Simulation summary

1. aqueous oxidation of the Si-As bond of SiH2(OH)-AsH2 (a cluster model of arsenic-doped silicon) by peracetic acid, extra explicit H2O: 3, etchant: 1 mol/L, reaction type: multistep oxidation: ωB97M-V/SMD//B3LYP-D4 (remark: this method missed its lab check; B3LYP-D4 and ωB97M-V disagree, so the saddle may be misplaced) Gibbs energy barrier at 25 °C (largest rise from the reactants or any minimum reached first) 93.5 kJ/mol, log10 of the Eyring rate per bond in s⁻¹ (25 °C, 1 mol/L of etchant) -3.6, log10 of the second-order Eyring rate constant per bond in L mol⁻¹ s⁻¹ (25 °C, dilute limit) -3.6
2. amorphous AlN, reaction Al-N + NH3 → Al-NH2 + H-N of one molecule with one Al-N bond, at one 2.06 Å bond picked for a low transition state, with the attacked Al bonded to 5 N, and the leaving N to 4 Al at angles of 99°, 116° and 137° to the bond, in the product: r²SCAN+rVV10 (remark: a learned potential made the glass; other bonds change too) Bader charge of the attacked Al 2.43 e, Bader charge of the leaving N -2.08 e, Bader charge of the molecule's N -1.60 e, Bader charge of the transferred H 0.42 e
3. isolated system of one neutral oxygen atom and one neutral krypton atom, projectile: Kr, target: O at rest, energy: lab frame, scattering: classical, potential: repulsive part, state: lowest found: scalar-relativistic r²SCAN (remark: not checked against measurements) nuclear stopping cross section (at 624 eV) 435 eV Å², nuclear stopping cross section (at 1871 eV) 791 eV Å², nuclear stopping cross section (at 6238 eV) 1250 eV Å², nuclear stopping cross section (at 18713 eV) 1660 eV Å²
4. breakdown of Al(CH$_{2}$CHCH$_{2}$)Cl already adsorbed on Al/Co-terminated CoAl(110) into AlCl* and CH$_{2}$CHCH$_{2}$*: rev-vdW-DF2 (remark: this method puts whole depositions too far uphill) reaction energy (each species adsorbed separately) -0.25 eV
5. copper dialuminide (CuAl$_{2}$) [I4/mcm, no. 140], vacancy-assisted Ti migration, Al sublattice, paired with V_Al, rich limits at the elemental references or the onset of spontaneous vacancy formation, other compounds not considered: PBEsol on r²SCAN geometries (remark: the same calculation in r2SCAN missed its lab check; diffusion in real samples may be far faster) activation energy of diffusion with equilibrium vacancies (Cu-rich) 1.86 eV, activation energy of diffusion with equilibrium vacancies (Al-rich) 2.12 eV
6. the gas-phase reaction SiI4 + H2S → SiI3(SH) + HI: ωB97M-V//PBE0-D3(BJ) (remark: not checked against measurements) reaction enthalpy at 298 K 16.4 kJ/mol, Gibbs energy of reaction at 298 K and 1 bar 11 kJ/mol, Gibbs energy of reaction at 500 K and 1 bar 6 kJ/mol, Gibbs energy of reaction at 700 K and 1 bar 1 kJ/mol
7. Cu in place of one Si atom in the top plane of the Mo/Si-terminated tetragonal MoSi2(110) surface: RPBE on rescaled rev-vdW-DF2 geometries (remark: the same calculation in rev-vdW-DF2 missed its lab check on pure metals; reference state: run without spin, though it may be magnetic) segregation energy (from the like site 4.5 Å deep, negative if this site is favored) -1.27 eV
8. Ta(110) under 1.5% of biaxial compression: PBEsol work function 4.9 eV
9. gas-phase dissociation Ru(EtCp)Me(CO)⁻ → Ru(EtCp)(CO)⁻ + CH3: ωB97M-V//ωB97X-D3(BJ) (remark: not checked against measurements) dissociation energy at 0 K 2.73 eV
10. 4H-silicon carbide, Be–O complex ($\mathrm{Be_{Si}}$–$\mathrm{O_{i}}$), 4H polytype, charge -2, Cs symmetry, local vibrational mode: the 5th highest of 5, in a phonon gap: r²SCAN share of the mode's kinetic energy (on a C 1.87 Å from the defect's Be, the higher in share of 2 such) 0.34, share of the mode's kinetic energy (on a C 1.87 Å from the defect's Be, the lower in share of 2 such) 0.28, share of the mode's kinetic energy (on the defect's Be) 0.10
11. B2H6 adsorbed on Si(100)-(2×1), with one H on each dimer atom, coverage 0.85 per nm², intact: HSE06-D3//r²SCAN+rVV10 (remark: not checked against measurements) adsorption energy (negative if bound) -0.26 eV
12. a-SiO$_{2}$ slab with 4.1 surface OH per nm², reaction O-[C2H6ClSi]* + MoO2Cl2 → O-MoOCl2(O[C2H6ClSi])* at a full inhibitor layer of dichlorodimethylsilane (bound by SiMe2Cl2 + H* → SiC2H6Cl* + HCl; 2.8 per nm²), 1.45 nm² supercell: r²SCAN+rVV10 (remark: one patch of a glass that a learned potential made; the slab has a lower form) reacting Si-O distance at the transition state (shorter of two) 1.85 Å, reacting Si-O distance at the transition state (longer of two) 1.91 Å, reacting Mo-O distance at the transition state 2.25 Å
13. aqueous conversion of [Ta(OH)3(H2O)3]²⁺ (distorted octahedral, singlet) to [Ta(OH)3(H2O)4]²⁺ (pentagonal bipyramidal, singlet), H₂O(l) used to balance the equation: ωB97M-V/SMD//B3LYP-D4 with no outer waters (remark: not checked against measurements) standard Gibbs energy change at 25 °C 15.2 kJ/mol
14. AlHMe2 adsorbed on fluorinated monoclinic HfO2(-111), with 18.3 F per nm², coverage 0.76 per nm², intact: r²SCAN+rVV10 (remark: the surface is metastable, as it has a lower form; at best metastable, as a reacted form is lower in r2SCAN+rVV10; a bond of the surface opens) net Bader charge on the adsorbate 0.24 e, vacuum level shift on adsorption -0.09 eV
15. corundum (aluminium oxide), N–vacancy complex ($\mathrm{N_{O}}$–$\mathrm{V_{O}}$), minimum-energy configuration at every charge state: r²SCAN (remark: not checked against measurements) relaxation volume (charge 0) 2.6 Å³
16. conversion of adsorbed HCOOH and adsorbed chlorine into adsorbed HCOO and adsorbed HCl on Ni(111): optB88-vdW//rev-vdW-DF2 (remark: the same calculation in rev-vdW-DF2 missed its lab check; only an estimate, as no saddle converged) activation barrier from the separately adsorbed reactants 0.98 eV